Computed values

We ran r²SCAN-D4/SMD//B3LYP-D4 on acid hydrolysis of the Si–O bond in the SiO2 cluster model Si(OH)2F-OSi(OH)3 by aqueous H3O⁺ (6 additional explicit water molecules, 1 M etchant, associative mechanism) (remark: this method missed its lab check; probably too high, as the hydronium must stay beside the bond) and found that its Δ‡G at 25 °C (greatest increase from the reactants or any preceding local minimum) is 52.1 kJ mol⁻¹ and its decadic logarithm of the Eyring–Polanyi rate per bond in s⁻¹ at 25 °C with etchant at 1 mol dm⁻³ is 3.7. When the etch step *InF3 + *O + HF(g) + H2O(g) → *InF3-F + *O-H + H2O(g) (HF splitting its H-F bond over InF3 and O, with H2O as the proton's relay) on bixbyite In2O3(111) with a fluorinated surface holding 10.1 F per nm² (at a site with one In that starts bonded to O at 2.09, O at 2.17, O at 2.29, F at 2.11, F at 2.16 and F at 2.24 Å, 1.78 nm² cell) is calculated with RPBE//r²SCAN+rVV10 (remark: not checked against measurements; a surface atom is also pulled from its site; the surface has many forms, and lower ones may exist), the E(separated products) − E(separated reactants) is 0.04 eV, the final-state energy relative to the separated reactants (products still adsorbed) is -0.36 eV and the desorption energy of the gas-phase product is 0.40 eV. When the Al–B complex (AlB–BN) in hexagonal BN (at the measured lattice, charge -1, spin 1/2, about Cs symmetry, nucleus: Al with 3 N at 1.77 to 2.05 Å and 1 B at 1.91 Å, part of the defect, 1.91 Å from the atom with the most spin) is calculated with r²SCAN on HSE06 geometries, the ²⁷Al CQ is 19.4 MHz and the net spin within the atom's Voronoi cell is 0.122 electrons. When a freestanding HfO2 membrane with (100) faces and 6 cation layers, derived from the antipolar orthorhombic Pbca polymorph (Miller indices referred to a 10.0 × 5.2 × 5.0 Å cell, 2 HF adsorbed per 26 Å² surface cell on each side) is calculated with HSE06 on r²SCAN+rVV10 geometries (remark: not checked against measurements; the bare film is only metastable; sensitive to the arrangement of H), the IE shift vs. bare film (from bulk Ev, avg. of both faces) is 0.23 eV.